Simulation summary

Formula & System & Theory & Remark & Result \\
\hline
reaction Ru(acac)2(CO)2* + O* → Ru(acac)2(CO)* + CO2* on Ru(10-15) & acac: acetylacetonate & harmonic transition-state theory on rev-vdW-DF2 & this method missed its lab check on barriers; only an estimate, as no saddle converged & log10 of the forward rate constant in s⁻¹ at 200 °C, per site at unit coverages -2.6; log10 of the forward rate constant in s⁻¹ at 300 °C, per site at unit coverages 0.4; log10 of the forward rate constant in s⁻¹ at 400 °C, per site at unit coverages 2.5; log10 of the reverse rate coefficient in s⁻¹ per surface site at 300 °C, for unit coverages of the reacting species -14.3 \\
adsorbate reaction BF* + H* ⟶ HF* + B* on the (111) surface of molybdenum & - & harmonic transition-state theory on RPBE//rev-vdW-DF2 & only an estimate, as no saddle converged & log10 of the forward rate constant in s⁻¹ at 200 °C, per site at unit coverages -3.9; log10 of the forward rate constant in s⁻¹ at 300 °C, per site at unit coverages -1.1; log10 of the forward rate constant in s⁻¹ at 400 °C, per site at unit coverages 0.9; log10 of the reverse rate coefficient in s⁻¹ per surface site at 300 °C, for unit coverages of the reacting species 10.2 \\
step from cyclo[C(CHCH$_2$)CHCHCHCH]* and O* (initial state) to cyclo[C(CHCH)CHCHCHCH]* and OH* (final state) on the Co(0001) facet & - & harmonic transition-state theory on rev-vdW-DF2 & this method missed its lab check on barriers & log10 of the forward rate constant in s⁻¹ at 200 °C, per site at unit coverages 2.8; log10 of the forward rate constant in s⁻¹ at 300 °C, per site at unit coverages 4.6; log10 of the forward rate constant in s⁻¹ at 400 °C, per site at unit coverages 5.9; log10 of the reverse rate coefficient in s⁻¹ per surface site at 300 °C, for unit coverages of the reacting species 6.6 \\
transfer of an N,N'-diisopropylacetamidinato ligand from Al(iPr-amd)(CH$_3$)$_2$* to the Al/Ni-terminated NiAl(110) surface, leaving Al(CH$_3$)$_2$* & iPr-amd: N,N'-diisopropylacetamidinate & harmonic transition-state theory on RPBE//rev-vdW-DF2 & the reactant is unbound in this method, so this means little & log10 of the forward rate constant in s⁻¹ at 200 °C -0.6; log10 of the forward rate constant in s⁻¹ at 300 °C 1.3; log10 of the forward rate constant in s⁻¹ at 400 °C 2.7 \\
reaction Rh(C2H4)2(Cp)* + H* → Rh(C2H4)2* + CpH* on Al/Rh-terminated RhAl(110) & - & harmonic transition-state theory on optB88-vdW//rev-vdW-DF2 & the same calculation in rev-vdW-DF2 missed its lab check on barriers; the path may rise further; only an estimate, as no saddle converged & log10 of the forward rate constant in s⁻¹ at 200 °C, per site at unit coverages 1.2; log10 of the forward rate constant in s⁻¹ at 300 °C, per site at unit coverages 3.2; log10 of the forward rate constant in s⁻¹ at 400 °C, per site at unit coverages 4.6; log10 of the reverse rate coefficient in s⁻¹ per surface site at 300 °C, for unit coverages of the reacting species -8.4 \\
the reaction cyclo[C(CHCH3)CHCHCHCH]* → cyclo[C(CHCH2)CHCHCHCH]* + H* on Ir(211) & - & harmonic transition-state theory on optB88-vdW//rev-vdW-DF2 & the same calculation in rev-vdW-DF2 missed its lab check on barriers & log10 of the forward rate constant in s⁻¹ at 200 °C 8.0; log10 of the forward rate constant in s⁻¹ at 300 °C 8.7; log10 of the forward rate constant in s⁻¹ at 400 °C 9.3; log10 of the reverse rate coefficient in s⁻¹ per surface site at 300 °C, for unit coverages of the reacting species 4.1; log10 of the reactive sticking probability at 300 °C 0.0 \\
dissociation step *CH$_3$C(O)NC → *CH$_3$CO + *CN on the (111) facet of Rh & - & harmonic transition-state theory on optB88-vdW//rev-vdW-DF2 & the same calculation in rev-vdW-DF2 missed its lab check on barriers & log10 of the forward rate constant in s⁻¹ at 200 °C 1.8; log10 of the forward rate constant in s⁻¹ at 300 °C 3.6; log10 of the forward rate constant in s⁻¹ at 400 °C 4.9; log10 of the reverse rate coefficient in s⁻¹ per surface site at 300 °C, for unit coverages of the reacting species 5.2 \\
dissociation of adsorbed HCHO into CH$_2$* and O* on Si-terminated t-MoSi$_2$(112) (tetragonal) & - & harmonic transition-state theory on rev-vdW-DF2 & this method missed its lab check on barriers; the surface itself rearranges & log10 of the forward rate constant in s⁻¹ at 200 °C 4.6; log10 of the forward rate constant in s⁻¹ at 300 °C 6.1; log10 of the forward rate constant in s⁻¹ at 400 °C 7.2; log10 of the reverse rate coefficient in s⁻¹ per surface site at 300 °C, for unit coverages of the reacting species -1.5; log10 of the reactive sticking probability at 300 °C 0.0 \\
scission of CH$_3$NH$_2$* into CH$_3$NH* and H* on the (100) face of the δ phase of Ni$_2$Si terminated by Ni (axes b < a < c) & - & harmonic transition-state theory on r2SCAN+rVV10//rev-vdW-DF2 & the same calculation in rev-vdW-DF2 missed its lab check on barriers & log10 of the forward rate constant in s⁻¹ at 200 °C -1.4; log10 of the forward rate constant in s⁻¹ at 300 °C 1.0; log10 of the forward rate constant in s⁻¹ at 400 °C 2.7; log10 of the reverse rate coefficient in s⁻¹ per surface site at 300 °C, for unit coverages of the reacting species 1.7; log10 of the reactive sticking probability at 300 °C -2.2 \\
the reaction cyclo[CCHCH(O)CH2CH2CH]* + O* → cyclo[CCCH2CH2CH(O)CH]* + OH* on W(110) & - & harmonic transition-state theory on optB88-vdW//rev-vdW-DF2 & the same calculation in rev-vdW-DF2 missed its lab check on barriers & log10 of the forward rate constant in s⁻¹ at 200 °C, per site at unit coverages 1.9; log10 of the forward rate constant in s⁻¹ at 300 °C, per site at unit coverages 3.9; log10 of the forward rate constant in s⁻¹ at 400 °C, per site at unit coverages 5.3; log10 of the reverse rate coefficient in s⁻¹ per surface site at 300 °C, for unit coverages of the reacting species 7.4 \\
reaction Ru(dmbd)(CO)* → Ru(dmbd)* + CO* on Al-terminated RuAl(100) & dmbd: 2,3-dimethylbutadiene & harmonic transition-state theory on r2SCAN+rVV10//rev-vdW-DF2 & the same calculation in rev-vdW-DF2 missed its lab check on barriers & log10 of the forward rate constant in s⁻¹ at 200 °C -9.2; log10 of the forward rate constant in s⁻¹ at 300 °C -5.3; log10 of the forward rate constant in s⁻¹ at 400 °C -2.5; log10 of the reverse rate coefficient in s⁻¹ per surface site at 300 °C, for unit coverages of the reacting species 8.6 \\
reaction Mo(Cp)* → Mo(cyclo[CCHCHCHCH])* + H* on Mo/N-terminated β-Mo2N(001) & - & harmonic transition-state theory on optB88-vdW//rev-vdW-DF2 & the same calculation in rev-vdW-DF2 missed its lab check on barriers & log10 of the forward rate constant in s⁻¹ at 200 °C 5.3; log10 of the forward rate constant in s⁻¹ at 300 °C 6.5; log10 of the forward rate constant in s⁻¹ at 400 °C 7.4; log10 of the reverse rate coefficient in s⁻¹ per surface site at 300 °C, for unit coverages of the reacting species 7.1 \\